[TASK] an O vacancy with 2 N in place of 2 O beside it near the interface of amorphous Al2O3 on amorphous InGa3Zn2O8, 0.7 Å into the amorphous Al2O3 from interface 1 (remark: one site in one model; one charge is only metastable; the glass itself may hold the carrier; the defect moves or rebonds away from this site; includes a wider rearrangement of the stack; an unsure charge correction; a broken-symmetry spin state; the same calculation in HSE06 missed its lab check): transition level above valence band of amorphous InGa3Zn2O8 (+5/+4) = -0.51 eV